Computed values

When FeNi₂Te₄ (iron nickel telluride) (space group #12) (at 7.5 GPa) is calculated with PET-OMat-S (machine-learned potential), the cell volume per atom is 18.6 Å³ per atom.